Compound; Space group; Theory; Remark; Result
tetragonal AuCu5Al2; I4/mmm; HSE06; -; theoretical energy band gap 0.00 eV
trigonal SrCu2Se2; P-3m1; SevenNet-0 (machine-learned potential); doubtful: the cell is unstable against strain in DFT; "elastic tensor component C11 80.26 GPa; elastic tensor component C12 40.77 GPa; elastic tensor component C13 40.51 GPa; elastic tensor component C33 100.0 GPa; elastic tensor component C44 -20.68 GPa"
cubic ZrNi4Ag; F-43m; PBEsol+DMFT; -; "maximum dynamically screened moment of a d shell in the paramagnetic state 0.105 Bohr magnetons; largest unscreened (instantaneous) d-shell local moment 1.014 Bohr magnetons; mass enhancement m*/m 1.549"
trigonal La2C; P-3m1; r2SCAN; -; "volumetric mass density 5.751 g/cm³; ⟨dNN⟩ 2.598 angstrom; cell parameter a 3.735 angstrom; unit-cell parameter c 6.927 angstrom; ⟨dNN⟩ (La site, 3-fold coordination) 2.598 angstrom"